Sr3PdO4 (strontium palladium oxide) (Pbam) by DFT (r2SCAN) → modulus of rigidity (G) 30 GPa, Young's modulus 82 GPa
HgCdTe2 (mercury cadmium telluride) (R3m) by DFT (r2SCAN) → lattice thermal conductivity along the most conductive direction at 300 K (BTE, r2SCAN) 1.33 W m⁻¹ K⁻¹
Y3Se4 (yttrium selenide) (Cmmm) by DFT (r2SCAN) → net magnetic moment μ 0.00 μB per atom
Ca10Cr4O17(PO4)2 (P1) by r²SCAN+U → calculated minimum vertical gap between the valence and conduction bands 0.49 eV
NaTaO2 (sodium tantalum oxide) (P-6m2) by DFT (r2SCAN) → V/N 10.9 A^3/atom
Mg4CuAg3Sb4 (magnesium copper silver antimonide) (I-4c2) by hybrid DFT (HSE06) → calculated E_gap 0.20 eV
MoBO3 (R-3c), temperature: 300, mass of: Mo, mass: 27.0 by Boltzmann equation in r²SCAN+U, with Mo's mass set to 27 → mean phonon Γ/ω at 300 K (r2SCAN+U BTE, atomic mass of one species altered) 0.46 %, off-diagonal fraction of the phonon thermal conductivity at 300 K in an r2SCAN+U BTE calculation with the mass of one atomic species changed 1.01 %, proportion of heat-carrying phonon scattering caused by 4-phonon interactions at 300 K (Peierls-Boltzmann equation, r2SCAN with a Hubbard U correction, one element assigned a different mass) 5.3 %, mean free path Λ50 at which the normalised cumulative κ_lat reaches 0.5 (r²SCAN+U BTE, one element's mass modified, T = 300 K) 62.6 nm
Pb4Cu2Se3S2 (C2/m) by DFT (r2SCAN) → formation energy from the elements -0.51 eV per atom
Nd4Cd15S21 (neodymium cadmium sulfide) (P31m) by Meep, on r²SCAN with the gap of HSE06 → wire-grid polarizer extinction ratio at 193 nm 38.6 dB, wire grid polarizer transmission (193 nm) 26 %
MgGeSe2 (R-3m), (10-17) surface by DFT (r2SCAN) (remark: perhaps lowered by a distortion) → E_surf 0.24 J/m^2
MgNi2In intermetallic (Fm-3m) by a learned potential, at 300 K with vibrations, on a structure that the potential relaxed and DFT didn't → V(300 K) from an ML potential including phonons 14.54 A^3/atom
Dy2RhAg (Fm-3m) by DFT (r2SCAN) → mass per unit volume 10.38 g cm⁻³, energy relative to competing phases 26 meV per atom, density of states at the Fermi energy 0.57 per eV per atom
Ca4GaSe3 (calcium gallium selenide) (Cmcm) by DFT (r2SCAN) → formation energy from the elements -1.86 eV per atom
InGa2Ta3N8 (P4332), no spin by r²SCANh → formation energy from the elements -0.80 eV per atom
FeCo4Al3 intermetallic (P4/mmm) by DFT (r2SCAN) (remark: the magnetic order is undecided) → net magnetic moment μ 0.68 μB per atom
Bi2Al4O9 (bismuth aluminum oxide) (Pbam) by DFT (r2SCAN) → mass per unit volume 6.21 g cm⁻³, energy relative to competing phases -27 meV per atom, cohesive energy (E_coh) 5.63 eV per atom; vs experiment: density = 6.22 g/cm³
rhodium orthovanadate (RhVO4) (Pnc2) by r²SCANh → calculated minimum vertical gap between the valence and conduction bands 1.81 eV, mass per unit volume 6.06 g cm⁻³, energy relative to competing phases 59 meV per atom
Ca3MgGe2Te2O14 (C2/m) by hybrid DFT (HSE06) → formation energy from the elements -2.01 eV per atom
Zr11VO24 (P1) by r²SCAN+U → lowest zone-center optical phonon frequency 94 1/cm
ZnSb2 (zinc antimonide) (P2_1/c), temperature: 300 by r²SCAN+rVV10 → lattice thermal conductivity along the most conductive direction at 300 K (BTE, r2SCAN) 8.73 W m⁻¹ K⁻¹, r2SCAN-BTE orientationally averaged lattice thermal conductivity at 300 K in the isotopically pure limit 6.70 W m⁻¹ K⁻¹, r2SCAN BTE 4ph share of heat-carrying phonon scattering at T = 300 K 12.1 %, MFP below which phonons contribute 50% of κ_lat at 300 K (r²SCAN, BTE) 140.4 nm, κL along a at 300 K (BTE, r2SCAN) 5.73 W m⁻¹ K⁻¹, lattice contribution to the thermal conductivity along b at 300 K (Boltzmann transport, r2SCAN meta-GGA) 5.64 W m⁻¹ K⁻¹
LaNiRuP2 (lanthanum nickel ruthenium phosphide) (I-4m2), (116) surface by DFT (r2SCAN) → work function φ 3.59 eV
BaTaNbO6 (barium tantalum niobium oxide) (P6_3) by r²SCANh → static dielectric constant 15.1
Bi2CuI7 (P1) by r²SCAN+rVV10 → mass per unit volume 5.79 g cm⁻³, energy relative to competing phases 50 meV per atom, cohesive energy (E_coh) 2.34 eV per atom
α-stannous sulfide (Pnma), temperature: 600, bands: hse06, carriers: holes, doping: 19 by AMSET without the carriers' screening of phonons (r²SCAN's bands fitted to HSE06's, with spin-orbit coupling) → fraction of hole scattering due to polar phonons in the pure crystal at 600 K 87 %, Fröhlich scattering rate for holes in the pristine material at 600 K 125.9 per ps, Seebeck coefficient calculated with AMSET at 600 K and a hole concentration of 10¹⁹ cm⁻³ 391 μV/K
Na3PrN (sodium praseodymium nitride) (P4/nmm) by DFT (r2SCAN) (remark: 4f moments left out) → net magnetic moment μ 0.00 μB per atom
rutile-type zirconium(IV) oxide by r²SCAN with independent particles and G0W0's gap, at 230 nm → double refraction at 230 nm (if that is longer than the direct-gap wavelength) 0.141, refractive index at 230 nm (for photon energies below the direct gap) 2.42
KBaSb (potassium barium antimonide) (P6_3/mmc), temperature: 300 by Boltzmann equation in PET-MAD, on a structure that the potential relaxed and DFT didn't → ratio of coherences' conductivity κC to total lattice thermal conductivity at 300 K (Boltzmann equation, machine-learned force field) 12.00 %, fractional four-phonon scattering rate Γ4/Γ_tot of heat-carrying phonons at 300 K from the Boltzmann transport equation (BTE) using an ML interatomic potential 13.0 %, κ-weighted median phonon MFP (MLIP, BTE, 300 K) 7.8 nm, aa component of the lattice thermal conductivity tensor at 300 K (phonon Boltzmann equation, ML interatomic potential) 1.08 W m⁻¹ K⁻¹, b-axis lattice thermal conductivity at 300 K (machine-learned interatomic potential, phonon BTE) 0.93 W m⁻¹ K⁻¹, lattice thermal conductivity along [001] at 300 K obtained by solving the BTE with MLIP force constants 0.92 W m⁻¹ K⁻¹
In3GaP4 (I-42m) by hybrid DFT (HSE06) → net magnetic moment μ 0.00 μB per atom
K2NaSbSe2S2 (Fmm2) by r²SCAN+rVV10 → net magnetic moment μ 0.00 μB per atom
RaO (P63/mmc) by DFT (r2SCAN) → B0 67 GPa
Ba3Th3Au6Sb8 (barium thorium gold antimonide) (R3) by r²SCAN+rVV10 → V/N 27.2 A^3/atom
BaLa2Th(BO3)4 (P-1), temperature: 300 by Boltzmann equation in r²SCAN → lattice thermal conductivity (κxx + κyy + κzz)/3 at 300 K (r2SCAN, BTE) 1.10 W m⁻¹ K⁻¹, κ_lat along the lowest-conductivity axis (T = 300 K, BTE, r²SCAN) 0.88 W m⁻¹ K⁻¹, max-to-min anisotropy ratio of the phonon thermal conductivity at 300 K from r²SCAN BTE calculations 1.41, average frequency-normalised phonon broadening at 300 K at the r2SCAN level 4.7 %, proportion of κL due to wave-like phonon tunnelling at 300 K (Boltzmann equation, r2SCAN) 42.01 %